{"formula": "AlB2-type BaGa₂", "xc": "r2SCAN", "lattice constant a [Å]": 4.411, "lattice constant c [Å]": 5.137, "density [g/cm³]": 5.309, "mean distance to the nearest neighbour [Å]": 2.904, "shortest distance between two atoms [Å]": 2.547, "experiment": "a = 4.432, c = 5.064 Å (AlB2 type)"}
{"formula": "Sc₄InAl₂N₇", "sg": "Cm", "case": "neutral scandium vacancy (site 2 of 4), supercell size: 42 atoms, reference: pure elements", "xc": "r2SCAN-L", "remark": "doubtful: it includes the strain energy of another functional's geometry", "formation energy [eV]": 8.70}
{"formula": "C54 TiSi₂", "sg": "Fddd", "xc": "HSE06", "density of states within about 0.2 eV of the Fermi level [states/eV per atom]": 0.287}
{"formula": "AgPd4Sn", "sg": "F-43m", "xc": "PBEsol+DMFT", "largest lasting moment of a d shell in the paramagnet [μB]": 0.045, "largest instantaneous moment of a d shell [μB]": 0.674, "mass enhancement of the quasiparticles": 1.073}